Simulation summary

AlN, Mg–Ca complex (MgAl–CaAl), charge -1, spin 1/2, about Cs symmetry, nucleus: Al with 4 N at 1.88 to 1.90 Å, 3.22 Å from the atom with the most spin / DD-PBE0 on HSE06 geometries (remark: the isotropic part lacks core polarization) / a_iso(²⁷Al): 1.24 MHz / ²⁷Al anisotropic hyperfine constant b (A∥ = a + 2b): 0.68 MHz
α-Al₂O₃, Zn–C complex (ZnAl–CAl), charge -1, spin 1/2, about C1 symmetry, nucleus: Al with 6 O at 1.76 to 2.22 Å, 3.21 Å from the atom with the most spin / HSE06 (remark: the isotropic part lacks core polarization) / a_iso(²⁷Al): 12.5 MHz / ²⁷Al anisotropic hyperfine constant b (A∥ = a + 2b): 1.30 MHz